Computed values

- 3C-SiC, complex of a vacancy on the Si sublattice and antisite C on the Si sublattice, 3C polytype, charge -1, spin 3/2, about Cs symmetry, nucleus: Si with 4 C at 1.87 to 1.91 Å, 1.89 Å from the atom with the most spin, mean of 2 alike: HSE06 (remark: the isotropic part lacks core polarization) ²⁹Si HFC Axx (principal value of smallest magnitude) 11.0 MHz, ²⁹Si A-tensor principal component of second-largest magnitude 11.3 MHz, largest-magnitude principal value of the ²⁹Si hyperfine tensor 12.0 MHz
- ZrSiO4 (I4_1/amd), complex of an Y-on-Zr substitution and an Al-on-Si substitution, charge -1, spin 1/2, about Cs symmetry, nucleus: Si with 4 O at 1.61 to 1.63 Å, 4.02 Å from the atom with the most spin: HSE06 (remark: the isotropic part lacks core polarization) ²⁹Si HFC Axx (principal value of smallest magnitude) 0.27 MHz, ²⁹Si A-tensor principal component of second-largest magnitude 0.89 MHz, largest-magnitude principal value of the ²⁹Si hyperfine tensor 0.94 MHz